Within HSE12s, the (110) surface of tetragonal MoRuAl (I4mm, tetragonal) (film thickness 6.2 Å) is found to have a calculated E_g of 0.00 eV. Within SG4, TiIrCoAl (P4mm) is found to have a calculated E_g of 0.00 eV.